Computed values

| Compound | Space group | Method | Volume [Å³ per atom] |
|---|---|---|---|
| Zn₃SiO₅ | R3m | PBE | 12 |
| Hf₅C₂N₃ | R3̄m | LAK | 12 |